Calculated properties

Calculations on VCo₃Al₂ in P4/mmm (on the lattice of ZrCo3Al2) with r²SCAN+rVV10 yield a net magnetic moment μ of 0.42 μ_B/atom.

Calculations on CaRuO₄F in C2/m with PBEsol+SOC yield a net magnetic moment μ of 0.14 μ_B/atom.

Calculations on Ba₂RuZnO₆ in Fm3̄m with HSE06 (remark: not the ground state) yield a net magnetic moment μ of 0.20 μ_B/atom.

Calculations on NiIn₂ in Fm3̄m (on the lattice of PdIn2) with TM yield a net magnetic moment μ of 0.00 μ_B/atom.

With LDA, we obtain for CrFe₅Ir₂N₂ in I4/mmm (remark: doubtful) a net magnetic moment μ of 1.06 μ_B/atom.

With r²SCAN, we obtain for Sc3Co2Ga in P4/mmm (-1.2% uniaxial strain along [001]) a net magnetic moment μ of 0.19 μ_B/atom.

Calculations on NiGa₂S₄ in C2/m (-4.5% uniaxial strain along [010], other dimensions held) with r²SCAN+rVV10 yield a net magnetic moment μ of 0.00 μ_B/atom.

Calculations on 1T-VS₂ (+1.12% shear strain between [11-20] and [0001]) with HSE06+D3(BJ) yield a net magnetic moment μ of 0.33 μ_B/atom.

With LDA+U, we obtain for NaSmO2 in I41/amd a net magnetic moment μ of 1.25 μ_B/atom.

With LDA, we obtain for Mg₂NiAg in Fm3̄m (on the lattice of Mg2PtAg) a net magnetic moment μ of 0.00 μ_B/atom.

Calculations on L21 MnPd₂In (+1.5% biaxial strain in the (001) plane) with LDA yield a net magnetic moment μ of 1.00 μ_B/atom.

With PBEsol+SOC, we obtain for VAu₅ in P2/m a net magnetic moment μ of 0.00 μ_B/atom.